Computed values

| compound | space group | functional | computed energy band gap [eV] |
|---|---|---|---|
| KLiSn2Te3 | P63/mmc | r2SCANh | 1.44 |
| Ba2LaPN4 | P21/m | r2SCAN | 1.42 |
| MgAl3 | R-3m | r2SCAN | 0.00 |
| ordered Hf0.25Zr1.75O3S | P2221 | HSE06 | 2.01 |
| MgZn4InAlO8 | Pm | HSE06 | 2.87 |
| lithium metatitanate (Li2TiO3) | Immm | r2SCAN+U | 2.74 |
| SrBi2O4 | C2/m | HSE06+D3 | 3.72 |
| HgP2 | I4122 | HSE06 | 0.00 |
| LiAl2NbN4 | Pmn21 | HSE06 | 4.23 |
| lead metaniobate (PbNb2O6) | Pbcn | r2SCAN | 3.36 |
| silver tricyanomethanide (AgC4N3) | Ima2 | DD-r2SCANH with spin-orbit coupling | 5.97 |
| KLaCu2B2Se6 | P-3 | HSE06 | 2.76 |
| Ca9Sn3Si4O16I8 | P1 | r2SCAN+rVV10 | 3.87 |
| CaGeN2 | Pna21 | HSE06 | 4.21 |
| Ti4Pd5Sb5 | I-4 | r2SCAN | 0.00 |
| BaOsIrB2 | Cccm | HSE06 | 0.00 |